PBE run on NaSrP (P-62m), (10-10) surface, 13.3 Å film finished: surface energy = 0.67 J/m2
LDA run on CsPbBr3 (I4/mcm) finished: unit-cell parameter a = 7.931 angstrom, cell length c = 11.76 angstrom, mass per unit volume = 5.206 g/cm3, ⟨dNN⟩ = 3.050 angstrom, shortest interatomic distance = 2.917 angstrom [expt.: CsPbBr3 (orthorhombic, Pnma): density = 4.87 g/cm³ (300 K)]
LDA run on tetragonal dicobalt boride (Co2B) (I4/mcm), (101) slab, 6.5 Å thick film finished: work function Φ = 4.74 eV
PBE run on hexagonal TiSiC2 (11-20) (P63mc), 7.9 Å thick film finished: calculated band-gap energy = 0.92 eV
PBE+D3(BJ) run on hexagonal NbVSe4 (P-6m2) finished: unit-cell parameter a = 3.370 angstrom, cell length c = 11.99 angstrom
PBEsol run on HfSi2GeO8 (P-1) finished: formation energy referenced to the C2/m phases of Si3GeO8 and Hf3GeO8 = 74.30 meV per atom, orientationally averaged effective hole mass (harmonic average) = 1.552 mₑ
r2SCAN+D3(BJ) run on monoclinic ZrHf2S2Se4 (Cm) finished: mean interlayer distance = 6.112 angstrom
PBE run on monoclinic TiSc2SiO7 (Cm) finished: calculated band-gap energy = 4.01 eV
vdW-DF run on tetragonal potassium tetrachloroplatinate (K2PtCl4) (P4/mmm), S at the Cl position, substitution level 1/16 finished: total spin moment per cell = 1 μB, largest on-site spin moment = 0.590 μB
r2SCAN run on Cd2Hg2S3Se (Pmm2) finished: modulus of rigidity (Hill average) = 15.18 GPa, E_VRH = 41.82 GPa, ν_VRH = 0.378, longitudinal acoustic velocity (polycrystalline average) = 3.520 km s⁻¹, polycrystalline shear wave velocity = 1.560 km s⁻¹, Debye temperature from elastic wave velocities = 175.4 K
LDA run on orthorhombic Si2CGe (100) (Pmn21), 8.4 Å thick film finished: surface energy = 1.31 J/m2
LDA run on B2 CuY finished: atomic volume = 19.3 Å^3/atom